Q: What does GFN1-xTB (tight binding) give for dibismuth tritelluride (P-3m1) (+2% biaxial (0001) strain at constant perpendicular cell length)?
A: The E_strained − E_unstrained is 6.512 meV/atom and the avg. in-plane stress (+ = tension) is 1.739 GPa.

Q: What does PET-OMAD-S (machine-learned potential) give for Pb2ZnS2Se (Cmc21) (-1.5% biaxial (001) strain at constant perpendicular cell length)?
A: The E_strained − E_unstrained is 3.698 meV/atom and the avg. in-plane stress (+ = tension) is -1.491 GPa.

Task: estimate the GGA-PBEsol result for In4Al2P3Sb2As (R3) (-1.5% equibiaxial strain in (10-10)).
Answer: E_strained − E_unstrained 4.089 meV/atom and avg. in-plane stress (+ = tension) -1.630 GPa

Q: What does MACE-MPA-0 (machine-learned potential) give for Ag2CeN2 (P-3m1) (+2.4% equibiaxial strain in (0001))?
A: The E_strained − E_unstrained is 9.199 meV/atom and the avg. in-plane stress (+ = tension) is 3.734 GPa.